Computed values

HSE06-D3(BJ)//r2SCAN+rVV10 predicts that the reaction Fe* + TMEDA(g) → Fe(TMEDA)* (TMEDA = tetramethylethylenediamine) at a top Fe atom (originally bonded to 5 Cl) on (101̄4) FeCl₂ surface (1.50 nm² supercell) (remark: not checked against measurements) has a ΔE_uptake of the ligand of -1.59 eV. GGA-PBEsol predicts that the band of the Ru-N stretch of NH bonded to N and Ru (one mode per cell) at the reacting site after the step O-Ru(EtCp)* + N2H4 → O-Ru(NHNH2)* + EtCpH (earlier: Ru(EtCp)(dmpd) binds at O-H and loses dmpd as Hdmpd; dmpd = 2,4-dimethylpentadienyl) on hydroxylated α-cristobalite SiO₂(101) (single silanols, 4.9 OH/nm²) (1.6 nm² surface cell) (remark: such values missed their lab check in r2SCAN+rVV10; the product may have lower forms; less sure, as it couples to atoms that were held) has a harmonic wavenumber of 527 cm^-1. optB88-vdW on rev-vdW-DF2 geometries predicts that an ordered monolayer of the alkene C14H25F3 (Ge-H* + R-CH=CH2 → Ge-CH2CH2R*, R = 12,12,12-trifluorododecyl) on (2×1)-reconstructed Ge(100) surface with each dimer atom capped by a single H (coverage 3.13 molecules nm⁻², 2 per surface cell) (remark: not checked against measurements) has a per-molecule reaction energy ΔEr (from the uncoated surface and gaseous reactant, ΔEr < 0 favorable) of -2.67 eV. ωB97M-V/SMD//B3LYP-D4 predicts that HF₂⁻-induced splitting of GaCl₂(H₂O)-NHGa(OH)₂(H₂O) (GaN model cluster) at its Ga–N bond under aqueous conditions (3 additional explicit water molecules, 1 M etchant, pathway in which the metal first binds the incoming group) (remark: this method missed its lab check; includes the metal's uptake of water; the metal may hold too few waters; forms with a further bridge, which can be much lower, were left out) has a free energy of the pre-reaction complex with respect to the isolated reactants at 25 °C of 0.6 kJ/mol, a ΔG‡(TS1) vs. separated reactants (Ga–F formation, 25 °C) of 17.1 kJ/mol, a free-energy difference at 25 °C (first intermediate, with the bond intact and a non-water entering group attached to the metal, minus separated reactants) of -9.9 kJ/mol, a ΔG(TS2) vs. separated reactants (Ga–F formation, 2 H transfers, 25 °C) of 4.5 kJ/mol, a relative Gibbs energy ΔG of INT2 (bond uncleaved, incoming non-water group bound to the metal, 25 °C, separated reactants as zero) of -20.4 kJ/mol and a Gibbs free energy of TS3 (Ga-N bond cleavage) relative to the separated reactants at 25 °C of 31.0 kJ/mol. HSE06 hybrid DFT predicts that a defect pair of Ca substituting for Al and Hf substituting for Al (Ca_Al–Hf_Al) in alpha-Al₂O₃ (R3̄c) (minimum-energy configuration at every charge state) (remark: the supercell may bias an open shell's anisotropy; not checked against measurements) has a formation energy change ΔE_form at the VBM for defect charge +1 and a -1.5% hydrostatic change in cell volume of 557 meV, a formation energy change ΔE_form at the VBM for defect charge +1 and a +1.5% hydrostatic change in cell volume of -544 meV, a formation energy at -2% (001) biaxial strain relative to the unstrained crystal, charge state +1, Fermi level at the valence band maximum of 1378 meV, a formation energy at +2% (001) biaxial strain relative to the unstrained crystal, charge state +1, Fermi level at the valence band maximum of -1102 meV, a ΔE_form (-1% strain, uniaxial stress ∥ [100], q = +1, EF at VBM, most stable orientation) of 217 meV and a ΔE_form (+1% strain, uniaxial stress ∥ [100], q = +1, EF at VBM, most stable orientation) of -228 meV. PBE0-D3(BJ)/SMD//B3LYP-D4 predicts that the aqueous cleavage of the Si-Si bond of SiH(SiH3)2-SiH3 (a cluster model of silicon) by HF2⁻ (2 further explicit waters, etchant at 1 mol/L, associative path) (remark: this method missed its lab check; the change with temperature is unreliable) has a log₁₀(k_TST/s⁻¹) per bond (80 °C, [etchant] = 1 M) of -5.0. HSE06 on r2SCAN geometries predicts that P_S at the Zn core of the 30° Shockley partial dislocation in ZnS (F4̄3m) (Burgers vector 1/6⟨112⟩, line along ⟨110⟩, glide plane (111), core structure: glide set, unreconstructed, one defect per 15.2 Å of line) (remark: not checked against measurements) has a thermodynamically stable defect charge state at the core, midgap Fermi level of -1 e, a most stable charge state in the bulk with the Fermi level at mid-gap of -1 e, a charge transition level ε(+1/0) in the bulk, relative to the VBM of 0.04 eV and a charge transition level ε(0/-1) in the bulk, relative to the VBM of 0.80 eV. r2SCAN with semicore states gives a Ga atom (bonded to 4 O at 1.84 to 1.86 Å) in gallium zinc oxide (amorphous, 2 Ga per 1 Zn) (defect-free quenched configuration #5) (remark: such values missed their lab check; a learned potential made the glass; the sign means little, as η is near 1) a ⁷¹Ga quadrupolar coupling constant C_Q of 14.5 MHz. LAK on r2SCAN geometries predicts that an O atom (bonded to 2 In and 1 Zn; 3.66 Å from the defect) at interstitial H (charge -1; as H on metal; nearest metals In at 1.9 Å, In at 1.9 Å, In at 3.1 Å, In at 3.3 Å and Zn at 3.4 Å) in indium zinc oxide (amorphous, 5 In per 1 Zn) (remark: such values missed their lab check; a learned potential made the glass; usually not the lowest form at this charge) has a ¹⁷O quadrupole coupling constant (C_Q) of 4.29 MHz. LAK on r2SCAN geometries predicts that an O atom (bonded to 2 In and 1 Ga; 3.81 Å from the defect) at interstitial H (charge +1; as a hydroxyl; nearest metals Ga at 2.4 Å, In at 2.6 Å, Ga at 2.7 Å, Ga at 3.1 Å and Ga at 3.2 Å) in amorphous phase of In-Ga-Zn-O with 3:2:1 cation stoichiometry (remark: such values missed their lab check; a learned potential made the glass; includes a lasting rearrangement of the glass) has a ¹⁷O quadrupole coupling constant (C_Q) of 4.07 MHz. r2SCAN+rVV10 with HSE06 band edges predicts that La substituting for Sb (La_Sb) in stibnite Sb₂S₃ (4c site, 6-fold coordinated by sulfur, average site–S distance 2.84 Å) (remark: a lower state may be missing; a charge may not be stable; a further charge may be stable) has a lowest stable charge state q of -2 e. RPBE//rev-vdW-DF2 gives cleavage of SiHCl₃* into SiHCl₂* and Cl* on CsCl-structured RuSi(110) with Ru/Si termination and 7.2 preadsorbed Cl per nm² (supercell area of 0.97 nm²) (remark: the surface itself rearranges; the layer rearranges into a higher form than its reference, and a lower one may exist; DFT didn't follow the whole path; it binds differently on the clean surface; the clean surface's value is doubtful) a ΔETS relative to the clean surface (gas-phase reference for both) of 1.48 eV. r2SCAN+rVV10 on rescaled rev-vdW-DF2 geometries gives hydrogen ingress at the (100) face of molybdenum (adsorbed hydrogen at 10.1 atoms per nm² (8 per cell), only the most loosely bound atom below the surface, moving from its most favorable site at most 2.15 Å deep to the most favorable one between 2.15 and 4.3 Å deep) (remark: not checked against measurements) an overall energy barrier without zero-point correction of 0.43 eV. LAK on r2SCAN geometries predicts that an O atom (bonded to 2 Ga and 1 Zn; 3.84 Å from the defect) at interstitial H (charge +1; as a hydroxyl; nearest metals Ga at 2.4 Å, Zn at 2.5 Å, Ga at 3.0 Å, Ga at 3.1 Å and Ga at 3.2 Å) in gallium zinc oxide (amorphous, 5 Ga per 1 Zn) (remark: such values missed their lab check; a learned potential made the glass) has a ¹⁷O quadrupole coupling constant (C_Q) of 4.80 MHz. r2SCAN meta-GGA gives a near-interface Si dangling bond with three O back-bonds at SiO₂/Si-strained Si₀.₇₅Ge₀.₂₅(001) (3.6 Å into the amorphous SiO2 from interface 2, total charge 0, reaction: Si• + H2O → Si-OH + H) (remark: one path at one site in one model; the bonds that change differ from those named; the released atom ends up bonded, not free; more than one step, with one saddle converged; only H's modes are counted; not checked against measurements) a change in forward barrier height due to zero-point energy, for hydrogen of -0.260 eV, a ΔZPE of the forward barrier for D of -0.184 eV, a zero-point shift of the backward barrier, protium of -0.183 eV, a zero-point vibrational energy correction to the reverse activation barrier, deuterium isotope of -0.129 eV, a reaction-energy shift from zero-point motion for ¹H of -0.077 eV and a reaction ZPE change, products minus reactants, with D of -0.055 eV. HSE06-D3(BJ)//r2SCAN+rVV10 gives the reaction SiH3* → SiH2* + H* (further dissociation; following SiH3(NiPr2) → SiH3* + NiPr2*; the grafted Si is bonded to one N of the surface) on bare β-Si3N4(0001) (cell area 1.50 nm²) (remark: not checked against measurements) a reaction energy (E_products − E_reactants) of 0.30 eV and a reaction energy (to the product, at the best site found) of -1.07 eV. HSE06 hybrid DFT gives interstitial O near the interface of SiO2 on Si3N4 (1.4 Å into the amorphous Si3N4 from interface 2, bonded to 2 Si at charge +2, bonded to 2 Si at charge -2) (remark: one site in one model; a metastable level; the glass itself may hold the carrier; its depth differs with its charge; this method missed its lab check) a vertical charge transition level above the VBM of amorphous Si₃N₄ (charge -1 → -2) of 1.76 eV, an energy gained by relaxing the defect in charge state -2 from the geometry of charge state -1 of 1.08 eV and an offset ΔQ of the potential energy minima in the configuration coordinate diagram, -1/-2 of 2.2 amu^½ Å. RPBE on rescaled r2SCAN geometries predicts that interstitial He in IrAl (Pm-3m) (most stable site, He next to 1 Al, He taken from He gas) (remark: not checked against measurements; the real crystal is probably full of vacancies, unlike this ideal one) has a solution energy without ZPE correction of 5.74 eV and a solution energy with zero-point vibrational energy (ZPVE) evaluated at the r2SCAN level of 5.88 eV. r2SCAN+rVV10 predicts that one Cs atom on free-standing monolayer h-BN with a 21.8° tilt boundary of pentagons and heptagons, with N-N bonds (remark: not checked against measurements; from below, a trap on the path costs more to leave) has an energy barrier for penetration through the sheet from above, measured from the landing site of 9.60 eV and an out-of-plane diffusion barrier across the sheet from the bottom side, from the landing site of 9.59 eV. r2SCAN meta-GGA predicts that Ge substituting for N (Ge_N) in Ta₅N₆ (P6₃/mcm) (remark: not checked against measurements; the ideal crystal is unstable in this method) has a heat of solution of germanium (references: bulk Ge, N₂) of 5.34 eV. PBEsol with a finer k-mesh on r2SCAN+rVV10 geometries gives a short-circuited metal-insulator-metal stack (metal: Pt(111), insulator: wurtzite Al₀.₆₇Sc₀.₃₃N(0001)) (8 cation planes thick, ordered alloy with zigzag chains of the rarer cation, fcc Pt strained to fit the film, abrupt single-domain model, polarized from bottom to top, with one added H atom in the layer of cation plane 7 from the bottom, one per 55 Å², neutral cell) (remark: not checked against measurements) a defect formation energy of the additional H, from H₂ at 0 K, without corrections of 0.13 eV. rev-vdW-DF2 predicts that CH₂C(N)NC/RuAl(110) with mixed Al/Ru termination has a net Bader charge of the adsorbate of -1.53 e, a ΔΦ upon adsorption (1 adsorbate per 1.01 nm²) of -0.02 eV and a maximum harmonic vibrational wavenumber of the adsorbate of 3139 cm^-1. GGA-PBEsol gives randomly placed Ag atoms on W sites in W (Im-3m) (12.0 per 100 lattice sites) a theoretical density of 18.5 g/cm³ and a relative volume difference from the pristine crystal with the same number of sites (uncertain by 0.5 percentage points or more) of 0.7 %. DFT-LDA predicts that ZnO (wurtzite), Li content 4.17% and B content 4.17% of cation sites (0 GPa, one Zn₄₄Li₂B₂O₄₈ quasirandom supercell, spatially uniform +P to −P switching through P6_3/mmc) (remark: not checked against measurements) has a barrier height for polarization switching of 139.3 meV per formula unit, a ΔE(reversed − initial), same dopant site occupancy of -2.3 meV per formula unit and a Psp (half the switching charge along c) of 90.7 μC cm⁻².